## SiOCH model surface of methylated a-SiO2 (2.8 Si-CH3/nm², 1.4 OH/nm²), reaction [C4H9O3P]H* + RuCp2 → [C4H9O3P]Ru(C5H5)* + CpH (RuCp2 = bis(cyclopentadienyl)ruthenium) at a full inhibitor layer of butylphosphonic acid (bound by BuPO3H2 + OH* → PC4H10O3* + H2O; 0.7 per nm²), surface cell area 1.45 nm², p = 10 Pa
transition-state theory on HSE06-D3(BJ)//r²SCAN+rVV10 results
remark: not checked against measurements; one patch of a glass that a learned potential made; the slab may have a lower form; with estimated vibrations
activation energy of the reaction from the adsorbed state, from the local Arrhenius slope at 250 °C: 2.31 eV
log10(k/s⁻¹) from the adsorbed state at 250 °C: -10.2
log10 of the back-reaction rate constant in s⁻¹ at 250 °C: 5.7
E_a for desorption of the gaseous product (Arrhenius, 250 °C): 1.00 eV
log10 of the desorption rate constant of the gaseous product in s⁻¹ at 250 °C: 8.9
log10 of the reactive uptake coefficient at 250 °C: -19.4